1. trigonal FeCo3Al2 (P-3m1), (10-13) surface: DFT (r2SCAN) specific surface energy 2.55 J m-2